DFT results

Crystal & Symmetry & Theory & Relative coherence contribution to the lattice thermal conductivity at 300 K (dispersion-corrected r2SCAN) [%] & Highest-to-lowest directional ratio of lattice thermal conductivity κ_l at 300 K obtained by solving the BTE with r2SCAN force constants & Lowest principal lattice thermal conductivity at 300 K from the phonon Boltzmann equation with r2SCAN force constants [W m⁻¹ K⁻¹] & Mean phonon Γ/ω (r2SCAN+vdW, 300 K) [%] & BTE-calculated mean phonon thermal conductivity κ_ph at 300 K using the r²SCAN functional [W m⁻¹ K⁻¹] \\
\hline
ZnSnSbP & Cc & Boltzmann equation in r²SCAN+rVV10 & 0.00 & 1.04 & 13.20 & 0.5 & 13.42 \\
Ag3LiO6Si2 & C2/m & Boltzmann equation in r²SCAN+rVV10 & 2.00 & 1.70 & 23.76 & 1.2 & 29.99 \\